When orthorhombic Cs4ZnBi2 (No. 20) is calculated with r²SCAN+rVV10, the magnitude of e²qQ/h at the Bi site is 290 MHz and the highest nuclear quadrupole resonance frequency of bismuth is 47.3 MHz.

We ran r²SCAN+rVV10 on SrMgBi2 (P4/nmm) and found that its magnitude of e²qQ/h at the Mg site is 0.329 MHz and its highest nuclear quadrupole resonance frequency of magnesium is 0.099 MHz.

When orthorhombic Am2Pd2Zn (No. 71) is calculated with r2SCAN, the magnitude of e²qQ/h at the Zn site is 19.5 MHz and the highest nuclear quadrupole resonance frequency of zinc is 5.21 MHz.

We ran r²SCAN+U on monoclinic Sr2CeMnO6 (No. 14) and found that its magnitude of e²qQ/h at the Mn site is 1.22 MHz and its highest nuclear quadrupole resonance frequency of manganese is 0.335 MHz.

We ran r2SCAN on tetragonal NaMnAs (No. 129) and found that its magnitude of e²qQ/h at the Mn site is 14.5 MHz, its highest nuclear quadrupole resonance frequency of manganese is 4.36 MHz, its electric field gradient (EFG) Vzz at arsenic nuclei is -1.41 ×10²¹ V/m², its EFG asymmetry parameter η at the As site is 0.00, its magnitude of e²qQ/h at the As site is 10.6 MHz and its highest nuclear quadrupole resonance frequency of arsenic is 5.31 MHz.

When tetragonal TaCoAu2 (No. 99) is calculated with r2SCAN, the magnitude of e²qQ/h at the Co site is 28.8 MHz and the highest nuclear quadrupole resonance frequency of cobalt is 6.18 MHz.

We ran r²SCAN+U on Ba2LaTi2O7 (I4/mmm) and found that its magnitude of e²qQ/h at the La site is 4.93 MHz, its highest nuclear quadrupole resonance frequency of lanthanum is 1.03 MHz, its electric field gradient (EFG) Vzz at titanium nuclei is -1.05 ×10²¹ V/m², its EFG asymmetry parameter η at the Ti site is 0.86, its magnitude of e²qQ/h at the Ti site is 6.29 MHz and its highest nuclear quadrupole resonance frequency of titanium is 1.24 MHz.

When tetragonal TiRh5Zn2 (No. 139) is calculated with r2SCAN, the magnitude of e²qQ/h at the Zn site is 2.48 MHz and the highest nuclear quadrupole resonance frequency of zinc is 0.743 MHz.

When hexagonal LaPd2Pt3 (No. 191) is calculated with r2SCAN, the magnitude of e²qQ/h at the Pd site is 118 MHz and the highest nuclear quadrupole resonance frequency of palladium is 35.4 MHz.

We ran r²SCAN+rVV10 on tetragonal CaInTe2 (No. 123) and found that its magnitude of e²qQ/h at the In site is 36.3 MHz and its highest nuclear quadrupole resonance frequency of indium is 6.04 MHz.

When orthorhombic KCuPdO2 (No. 74) is calculated with r2SCAN, the magnitude of e²qQ/h at the Cu site is 49.3 MHz, the highest nuclear quadrupole resonance frequency of copper is 25.4 MHz, the electric field gradient (EFG) Vzz at oxygen nuclei is -6.85 ×10²¹ V/m², the EFG asymmetry parameter η at the O site is 0.03, the magnitude of e²qQ/h at the O site is 4.24 MHz and the highest nuclear quadrupole resonance frequency of oxygen is 1.27 MHz.

We ran r2SCAN on rhombohedral NdCdPO (No. 166) and found that its magnitude of e²qQ/h at the O site is 1.21 MHz and its highest nuclear quadrupole resonance frequency of oxygen is 0.362 MHz.

We ran r2SCAN on orthorhombic Tm2Ni2In (No. 65) and found that its magnitude of e²qQ/h at the In site is 260 MHz and its highest nuclear quadrupole resonance frequency of indium is 43.1 MHz.

When SrMgCuSi2 (I-4m2) is calculated with r2SCAN, the magnitude of e²qQ/h at the Mg site is 3.98 MHz, the highest nuclear quadrupole resonance frequency of magnesium is 1.19 MHz, the electric field gradient (EFG) Vzz at copper nuclei is -1.14 ×10²¹ V/m², the EFG asymmetry parameter η at the Cu site is 0.00, the magnitude of e²qQ/h at the Cu site is 6.07 MHz and the highest nuclear quadrupole resonance frequency of copper is 3.03 MHz.

We ran r2SCAN on monoclinic Rb2Na2OsO6 (No. 12) and found that its magnitude of e²qQ/h at the Na site is 2.56 MHz and its highest nuclear quadrupole resonance frequency of sodium is 1.28 MHz.

When C12H9ClMnN8 (P-1) is calculated with r²SCAN+rVV10, the magnitude of e²qQ/h at the Cl site is 68.6 MHz and the highest nuclear quadrupole resonance frequency of chlorine is 34.4 MHz.